Crystal & Space group & System & Method & Remark & Result \\
\hline
Y$_{3}$WB$_{7}$ & #63 & geometry optimized at the r²SCAN level, axis convention a < c < b & LAK & - & specific Sharvin conductance, (111) plane 0.120 ×10¹⁵ S/m² \\
amorphous InGaZnO4 & - & O atom (bonded to 1 In and 3 Zn; 2.90 Å from the defect) at an O vacancy holding one H (charge -1; as H on metal; the missing O was bonded to 1 In and 3 Zn; nearest metals In at 1.4 Å, Zn at 2.2 Å, Zn at 2.4 Å, Zn at 3.0 Å and In at 3.2 Å) & DFT-r2SCAN & not checked against measurements; a learned potential made the glass; metals trap two of the electrons, and in HSE06 such forms are almost never as stable as charge +1; includes a lasting rearrangement of the glass; without the cell's charged background, about 0.2 eV higher per unit of positive charge; with the core hole its sign may differ & initial-state O 1s core-level binding energy shift relative to the O average in the defect-free film -0.05 eV; initial-state ΔBE(O 1s) vs. the same atom without the defect -0.08 eV \\
antipolar orthorhombic Hf$_{0.5}$Zr$_{0.5}$O$_{2}$ (Pbca) with 6.25% of the cations replaced by Gd and 3.12% of the anions by F & - & fully relaxed, single Hf$_{15}$Zr$_{15}$Gd$_{2}$O$_{62}$F$_{2}$ SQS & r2SCAN+rVV10 & - & effective coordination of O atoms 3.4; average bond length l$_{av}$ of O 2.145 Å; effective coordination of F atoms 3.0; average bond length l$_{av}$ of F 2.215 Å \\
zinc-blende aluminum arsenide & #216 & H interstitial defect, defect charge of -1 & DFT-HSE06 & - & H–As distance (2nd to 5th nearest As atoms) 2.91 Å; k$_{stretch}$(H–As) for the 2nd–5th closest As atoms to H 1.1 eV/Å²; 6th shortest H–As interatomic distance 3.10 Å; k$_{stretch}$(H–As) for the 6th nearest As 0.4 eV/Å² \\
W native oxide (a-WO$_{3}$ model, OH coverage 4.1 nm⁻²) versus a-SiO$_{2}$ (OH coverage 4.1 nm⁻²) & - & initial uptake of tricarbonyl(trimethylenemethane)ruthenium after the inhibitor (dimethylamino)trimethylsilane (100 Pa; a full layer wherever it stays), p$_{precursor}$ = 10 Pa & transition-state theory on HSE06-D3(BJ)//r2SCAN+rVV10 (no better than guessing on published processes) & r2SCAN+rVV10 missed its lab check on sticking probabilities; first steps on ideal surfaces, not a film's selectivity; one patch of a glass that a learned potential made; the limits are for a further step that takes 1 s or no time; the reference surface relaxed to a lower form; the slab has a lower form; this approach missed its lab check on selectivity; uptake on SiO2 is rough; uptake on oxidised W is rough & lower bound on log10 of the oxidized W:SiO$_{2}$ uptake-rate ratio at 150 °C -12.8; lower bound on log10 of the oxidized W:SiO$_{2}$ uptake-rate ratio at 250 °C -12.7; log10(r$_{ox}$-W/r_SiO$_{2}$) upper bound (150 °C) 3.1; log10(r$_{ox}$-W/r_SiO$_{2}$) upper bound (250 °C) 3.4 \\
SiH2(NMe2)2 adsorbed on bare Ru(0001) & - & coverage 0.99 per nm², intact & vdW-DF2 & the same calculation in r2SCAN+rVV10 missed its lab check; at best metastable, as a reacted form is lower in r2SCAN+rVV10 & energy of adsorption, negative when adsorption is favorable -0.71 eV \\
amorphous In-Zn oxide (In:Zn = 1:1) & - & O atom (neighbours Zn at 1.93 Å (which has 4 O), In at 2.08 Å (5 O), Zn at 2.12 Å (4 O), In at 2.24 Å (6 O); 2.93 Å from the defect) at an O vacancy (charge +2; the missing O was bonded to 1 In and 3 Zn; nearest metals Zn at 2.3 Å, Zn at 2.3 Å, Zn at 2.5 Å, In at 2.5 Å and Zn at 3.0 Å) & HSE06 on r2SCAN geometries & such values missed their lab check; a learned potential made the glass & ¹⁷O quadrupole coupling constant (C_Q) -3.44 MHz; η (EFG) 0.47 \\
substitutional F at the O site in a-InGaZnO with In:Ga:Zn = 3:1:1 & - & on O site, pre-defect bond distances 2.07 Å to Zn and 2.12/2.16/2.22 Å to In, E$_{C}$ − E$_{F}$ = 0, w.r.t. ½F$_{2}$ and ½O$_{2}$ & DFT-r2SCAN & a learned potential made the glass; not checked against measurements; one site in one model & E$_{form}$, charge state +1 -1.14 eV \\
amorphous SiO2 with 4.1 OH per nm² & - & reaction [C2H2N3]* + MoO2Cl2 → Cl* + [C2H2N3]MoO2Cl at a full inhibitor layer of 1,2,4-triazole (bound by triazole + OH* → C2H2N3* + H2O; 3.4 per nm²), 1.45 nm² cell, gas at 10 Pa & transition-state theory on optB88-vdW//r2SCAN+rVV10 & not checked against measurements; from a constrained structure, not a true saddle; one patch of a glass that a learned potential made; the slab has a lower form; with estimated vibrations & log10(net TOF / s⁻¹) at 250 °C, without competing reactions -7.3; log10(net TOF / s⁻¹) at 400 °C, without competing reactions -5.8; log10(net TOF / s⁻¹) at 550 °C, without competing reactions -4.7 \\
adsorbed SiHCl$_{3}$ on Si-terminated C54-TiSi$_{2}$(111) & - & - & r2SCAN+rVV10//rev-vdW-DF2 & the same calculation in rev-vdW-DF2 missed its lab check on binding energies; an adsorbed state has a lower form, perhaps behind a barrier; a pose with a barely broken bond is lower; some starts fell apart, so it may be short-lived & harmonic free energy of adsorption at 10 Pa and 200 °C 0.82 eV; harmonic free energy of adsorption at 10 Pa and 300 °C 1.05 eV; harmonic free energy of adsorption at 10 Pa and 400 °C 1.28 eV \\
gas-phase reaction AlCl2(OEt) → AlCl2(OH) + C2H4 & - & - & PBE0-D3(BJ) & not checked against measurements & reaction enthalpy change, ΔH$_{rxn}$ (298 K) 66.2 kJ/mol; entropy of reaction at 298 K and 1 bar 148 J/(mol K) \\
gaseous Sb4⁺ & - & doublet, cation of: tetraantimony & ωB97X-D3(BJ) & - & zero point energy (ZPE) 0.069 eV \\
Hf(OMe)4 adsorbed on β-Si3N4(0001) with 6.0 F and 6.0 NH per nm² & - & coverage 0.67 per nm², intact & r2SCAN+rVV10 & at best metastable, as a reacted form is lower in r2SCAN+rVV10 & slab deformation energy 0.06 eV; energy cost of distorting the adsorbate from its free geometry to its adsorbed geometry 0.33 eV; interaction energy between the distorted adsorbate and distorted surface -1.29 eV; dispersion component of the adsorption energy from the nonlocal correlation functional -0.49 eV \\
gaseous SnMeBr2 & - & name: dibromo(methyl)tin & binary-encounter-Bethe (BEB) theory on Hartree-Fock orbitals with an ωB97M-V threshold & not checked against measurements & k$_{ion}$ (Maxwellian electrons, k$_{BT}$ = 2 eV) 5.5e-16 m³/s; k$_{ion}$ (Maxwellian electrons, k$_{BT}$ = 3 eV) 4.1e-15 m³/s; k$_{ion}$ (Maxwellian electrons, k$_{BT}$ = 5 eV) 2.5e-14 m³/s; k$_{ion}$ (Maxwellian electrons, k$_{BT}$ = 10 eV) 1.2e-13 m³/s \\
H-passivated Si(111) (one H per top-layer Si) & - & recoil ejection of Si from the surface, kick along the outward normal to the Si atom, which has 4 Si-Si bonds to the surface and lies 2.26 Å below the highest atom, 1.15 nm² cell at 0 K, one trajectory after a recoil of 13.28 eV & r2SCAN molecular dynamics & - & F$_{restoring}$ on Si at t = 49.03 fs 3.29 eV/Å; F$_{restoring}$ on Si at t = 60.52 fs 1.80 eV/Å; F$_{restoring}$ on Si at t = 75.92 fs 1.04 eV/Å; F$_{restoring}$ on Si at t = 93.03 fs 0.81 eV/Å; F$_{restoring}$ on Si at t = 115.03 fs 0.32 eV/Å \\
gas-phase dissociative electron attachment e⁻ + Si(allyl)Me3 → SiMe3 + allyl⁻ & - & - & r2SCAN-D4//ωB97X-D3(BJ) & not checked against measurements & thermochemical threshold at 0 K 2.55 eV \\